Computed values

Q: What does r²SCAN ΔSCF on r²SCAN+rVV10 geometries give for a surface Ni atom (bonded to 4 Si, and to Cl of the adsorbate; 0.2 Å above the adsorbate-free surface's top heavy atom) beside reacted SiMe2Cl2 (split into C2H6ClSi (on Ni and Si) and Cl (on Si)) on bare (010) surface of NiSi (space group Pnma, b < a and b < c) (adsorption density 0.89 nm⁻²) (remark: its lab check passed, but had no case like this; the thin slab distorts; the surface is metastable, as it has a lower form; its calibration, in a metal, may not carry over; other products may be lower)?
A: The EB(Ni 2p3/2) (EF = 0, calibrated to one experimental line) is 852.83 eV.